Computed values

r2SCAN meta-GGA predicts that Li₄Sr₂AsPH₂ in #38 has a ΔH_f of -0.87 eV/atom.
HSE06 hybrid DFT predicts that intermetallic V₂MoFe(110) in #225 (film 4.1 angstroms in thickness) has a work function φ of 4.51 eV.
r2SCAN meta-GGA predicts that intermetallic Sc₂Cu₂Zn(100) in #127 (film 7.0 angstroms in thickness) has a surface energy σ of 1.55 J/m^2.
GGA-PBEsol predicts that Y₂AsSb(112̄0) in #194 (film 4.2 angstroms in thickness) has a calculated band gap of 0.78 eV.
r2SCAN meta-GGA predicts that S substituting for N (site 1 of 2) in Sc2Hf3NbN6 in C2/m (1 in 18) has a lattice parameter along the a axis of 5.573 Å, a unit-cell edge length b of 9.627 Å, a lattice parameter c of 5.548 Å, an average distance from the impurity site to the 6 nearest atoms of 2.449 Å and a relative variation of the volume per atom of 2.951 %.
HSE06 hybrid DFT predicts that intermetallic TiCo(010) in #62 (film 6.1 angstroms in thickness) has a calculated band gap of 0.00 eV. Experiment gives bulk TiCo (Pm-3m) a band gap of 0 eV (a metal, no gap).
HSE12 gives intermetallic Cr₈Ru(110) in #139 (film 18.1 angstroms in thickness) a calculated band gap of 0.00 eV.
r2SCAN meta-GGA gives vanadium incorporated on the tantalum sublattice (17-fold site) in Ta₅Si₃N in #193 (5% V doping) a density of electronic states g(E) within roughly 0.4 eV on either side of the Fermi level of 0.368 states/eV per atom.
DFT-LDA gives intermetallic CrPd₂Au₆(001) in #12 (film 12.1 angstroms in thickness) (remark: not the ground state) a work function φ of 5.31 eV.
HSE06 hybrid DFT gives a neutral vanadium-on-platinum antisite (site 5 of 5) in intermetallic VMoPt₁₄ in #123 (32-atom supercell, elemental reference states) (remark: doubtful: it includes the strain energy of another functional's geometry) a formation energy of -1.84 eV.
HSE06 hybrid DFT gives the neutral barium vacancy (V_Ba) in barium iridium silver nitride (Ba₂IrAgN) in #123 (supercell size: 30 atoms) a density of electronic states g(E) within roughly 0.4 eV on either side of the Fermi level of 0.337 states/eV per atom.
GGA-PBEsol gives intermetallic CrRuIrGa(110) in #216 (film 10.5 angstroms in thickness) (remark: not the ground state) an average distance from each atom to its closest neighbor of 2.513 Å, a vertical distance between the film's topmost and bottommost nuclei of 8.971 Å and a shortest interatomic contact of 2.374 Å.